Computed values

1. TlSe-type InGaTe2 in I4/mcm, (100) surface, 4.1 Å film: PET-OMat-S (machine-learned potential) E_surf 0.16 J/m²
2. Hf2Ta3Si4 in P21/c, (100) surface, 12.8 Å film: PET-MAD-S 1.6 (machine-learned potential) E_surf 2.02 J/m²